Q: What does optB86b-vdW give for rhombohedral ordered In0.5Al0.5P0.5As0.5 [#160]?
A: The volume is 24.5 Å³ per atom.